DFT results

Within Stillinger-Weber (force field), Hg6S2SeTe3 [Cm] (-2% biaxial strain in the (001) plane) is found to have a volume of 29.1 Å³ per atom.